Task: estimate the SOGGA result for RhSi2 in Cmce (remark: doubtful).
Answer: density of states within about 0.4 eV of the Fermi level 0.329 states/eV per atom